Formula & Space group & System & Functional & Remark & E_form [eV/atom] \\
\hline
TaMoSi2C4 & P3m1, #156 & - & DFT (LDA) & doubtful: it includes the strain energy of another functional's geometry & 0.10 \\
InGa2BP4 & P-4m2, #115 & - & LAK & doubtful: it includes the strain energy of another functional's geometry & -0.28 \\
Cd2Pb3S3Se2 & Imm2, #44 & - & DFT (LDA) & doubtful: it includes the strain energy of another functional's geometry & -0.41 \\
pyrochlore Sc2Si2O7 & - & - & DFT (LDA) & - & -3.53 \\
InSO3H & P-1, #2 & - & optB86b-vdW & doubtful: it includes the strain energy of another functional's geometry & -1.07 \\
LaYO3 & R3, #146 & - & SevenNet-l3i5+D3(BJ) (machine-learned potential) & - & -3.53 \\
HfTi2MoC2N2 & P1, #1 & - & PET-OMat-S (machine-learned potential) & - & -1.07 \\
La3Li2Sn2 & Immm, #71 & - & vdW-DF & doubtful: it includes the strain energy of another functional's geometry & -0.47 \\
Zn2PtO4 & Imma, #74 & Imma ordering, 62% unlike pairs & SevenNet-0 (machine-learned potential) & - & -0.71 \\
Ti2TaMn & I4/mmm, #139 & - & DFT-PBEsol & - & -0.11 \\
Sc3HfAg4 & P4/mmm & - & vdW-DF & - & -0.18 \\
PbMn5S6 & P3m1, #156 & - & PET-OMat-S (machine-learned potential) & - & -0.49 \\
LuMnAl & Imma, #74 & - & DFT-PBEsol & - & -0.26 \\
Rb4OsO4 & C2/m, #12 & - & MACE-MPA-0+D3(BJ) (machine-learned potential) & - & -1.42 \\
ordered Sn0.25Ge0.75P & R-3m, #166 & - & rev-vdW-DF2 & - & 0.05 \\
Sc3AsS3 & Cm, #8 & - & DFT-PBEsol & - & -1.35 \\